Computed values

LAK on r2SCAN geometries predicts that an In atom (bonded to 5 O at 2.05 to 2.25 Å) in In₂O₃ with an amorphous structure (defect-free, quenched sample 7) (remark: such values missed their lab check, which had only other elements; a learned potential made the glass; the sign means little, as η is near 1) has a C_Q (e²qQ/h) of ¹¹⁵In of -202 MHz.